DFT results

Compound & Space group & System & Theory & Result & measured \\
\hline
C15 ScIr$_{2}$ & #227 & - & PBE & unit-cell parameter a 7.404 Å & a = 7.347 Å (C15) \\
rhombohedral CsGeBr3 & R3m & Al substituting for Ge, 1 in 7 & PBEsol & unit-cell parameter a 7.741 Å; unit cell dimension c 9.465 Å; ⟨d⟩ from the doped site to its 6 NNs 2.596 Å; volume change per atom -1.881 % & - \\